DFT results

According to r2SCAN + spin-orbit coupling, n-type conduction in YNbPt2Sn2 (Pmn2_1) (remark: The undoped crystal's own electrons and holes change the coefficient by 10 μV/K or more up to 10¹⁸ per cm³ at 600 K and up to 10¹⁹ at 900 K, and the second set's often at heavier doping and lower temperature too. Those values hang on the gap, and on giving electrons and holes the same relaxation time. HSE06 gives these bands a gap of 0.93 eV) has a 600 K Seebeck coefficient when doped to 1e+18 carriers per cubic centimeter of -539 μV K⁻¹, a 600 K Seebeck coefficient when doped to 1e+19 carriers per cubic centimeter of -439 μV K⁻¹, a 600 K Seebeck coefficient when doped to 1e+20 carriers per cubic centimeter of -248 μV K⁻¹ and a 600 K Seebeck coefficient when doped to 1e+21 carriers per cubic centimeter of -94 μV K⁻¹.
According to r2SCAN+rVV10, BaMg2Bi2 (P-3m1) (at 600 K) has a phonon thermal conductivity of 3.0 W m⁻¹ K⁻¹, a kL (no isotope scattering) of 3.0 W m⁻¹ K⁻¹, a κph with boundary scattering for 100 nm grains of 2.4 W m⁻¹ K⁻¹, a lattice heat diffusivity of 2.5 mm²/s, a constant-volume heat capacity of 1.21 MJ/(m³ K) and a heat-capacity-weighted anharmonic linewidth-to-frequency ratio in percent of 1.9.